DFT results

1. SbS24I3 (R3m): DFT-HSE06 calculated minimum direct energy gap 3.21 eV, calculated energy gap including spin-orbit interaction 3.11 eV, calculated lowest direct energy gap with spin–orbit effects 3.13 eV [measured: band gap = 2.52 eV]
2. PdPtZn6 (P4/mmm): DFT-r2SCAN hyperbolic bandwidth 0.00 eV, ⟨ε_2^inter⟩ (800–2500 nm) 19